DFT results

G₀W₀@HSE06 with spin-orbit coupling gives monoclinic Ga₂Sr₃As₄ (C2/c, No. 15) a signed inversion gap at the G0W0 level (negative when bands are inverted) of 1.89 eV and an energy margin of the class assignment at the G0W0 level of 1.89 eV.